First-principles data

* rhombohedral NbTa2C2 (#166): DFT-r2SCAN net moment 0.00 μB/atom
* LaInO (P4/nmm): r2SCAN+rVV10 net moment 0.00 μB/atom
* monoclinic Mg4SiS6 (#9): r2SCAN+rVV10 net moment 0.00 μB/atom
* tetragonal Ti16CaSr3Ba12O48 (#107): r2SCANh net moment 0.00 μB/atom
* triclinic ZrGe8Si15S48 (#1): r2SCANh net moment 0.00 μB/atom
* NiFeS4 (P21/c): DFT-r2SCAN net moment 0.00 μB/atom
* rhombohedral Sn2O3 (#148): vdW-DF-cx net moment 0.00 μB/atom
* Ba3Ga2N4 (Pnna): DFT-HSE06 net moment 0.00 μB/atom
* orthorhombic YGe2 (#63): DFT-r2SCAN net moment 0.00 μB/atom
* triclinic Nb18RuTi5O36 (#1): r2SCAN+U (remark: the magnetic order is undecided) net moment 0.03 μB/atom
* BaCaGdBiO6 (P-1): DFT-r2SCAN (remark: the magnetic order is undecided) net moment 0.00 μB/atom
* orthorhombic PtSrGe2 (#71): DFT-r2SCAN net moment 0.00 μB/atom
* cubic Al2Zr3N (#213): DFT-r2SCAN (remark: the magnetic order is undecided) net moment 0.09 μB/atom
* orthorhombic ZnNd4Te3 (#65): r2SCAN+rVV10 (remark: 4f moments left out) net moment 0.00 μB/atom
* orthorhombic SiTe (#36): vdW-DF3-opt2 net moment 0.00 μB/atom
* rhombohedral Bi6PbTe10 (#166): r2SCAN+rVV10 net moment 0.00 μB/atom
* monoclinic Pd11CoLa28 (#8): DFT-r2SCAN (remark: the magnetic order is undecided) net moment 0.00 μB/atom
* trigonal HfRb2F6 (#164): DFT-r2SCAN net moment 0.00 μB/atom
* Rb3GeO3(NH2) (P-1): DFT-r2SCAN net moment 0.00 μB/atom
* tetragonal V8TaZr3Ca4O32 (#121): DFT-r2SCAN net moment 0.00 μB/atom
* SrAl12O19 (P63/mmc): DFT-r2SCAN net moment 0.00 μB/atom
* hexagonal Hg3Li (#194): DFT-PBEsol net moment 0.00 μB/atom
* monoclinic Mn3Mg2O8 (#12): DFT-r2SCAN net moment 0.00 μB/atom
* tetragonal Zr3Sb (#82): r2SCAN+rVV10 net moment 0.00 μB/atom
* orthorhombic Al9Pd3Ho2 (#63): DFT-r2SCAN (remark: 4f moments left out) net moment 0.00 μB/atom
* Ta4Os (I4/m): DFT-r2SCAN net moment 0.00 μB/atom
* tetragonal Al4Cu3Fe (#123): DFT-r2SCAN net moment 0.00 μB/atom
* tetragonal Mn2LiO4 (#141): DFT-r2SCAN net moment 0.00 μB/atom
* CoRu3Ga (Cm): DFT-r2SCAN net moment 0.11 μB/atom
* cubic Sc3YO6 (#206): SCAN net moment 0.00 μB/atom
* orthorhombic GaPtSc (#62): DFT-r2SCAN net moment 0.00 μB/atom
* Pr3AlN (Pm-3m): DFT-r2SCAN (remark: 4f moments left out) net moment 0.00 μB/atom